Task: estimate the r²SCAN+rVV10 result for Mo₃W₄Te₆S₈ in R3.
Answer: bulk elastic modulus 44 GPa

Task: estimate the r²SCAN result for Rh₂W in Pnma.
Answer: bulk elastic modulus 311 GPa

Task: estimate the r²SCAN+rVV10 result for In₄Te₇Se₃ in P2/m.
Answer: bulk elastic modulus 20 GPa

Q: What does r²SCAN+rVV10 give for Tl₂GeS₄ in P1̄?
A: The bulk elastic modulus is 23 GPa.

Q: What does r²SCAN give for MnNiBiTlO₆ in Pc?
A: The bulk elastic modulus is 181 GPa.

Task: estimate the r²SCAN result for TiGe7O16 in Fmmm.
Answer: bulk elastic modulus 249 GPa

Q: What does r²SCAN+rVV10 give for Cd₂AsI in Pna2₁?
A: The bulk elastic modulus is 31 GPa.

Task: estimate the r²SCAN result for AuMnLi in P4/nmm.
Answer: bulk elastic modulus 60 GPa